Computed values

## WMo4 [C2/m]
HSE06 results
formation enthalpy: 0.01 eV/atom

## BaSF [C2/m]
r2SCAN results
formation enthalpy: -2.96 eV/atom

## Ga2AlN2As [P3m1]
r2SCAN results
formation enthalpy: -0.45 eV/atom

## ZrPdSi2 [R-3m]
MS2 results
formation enthalpy: -0.55 eV/atom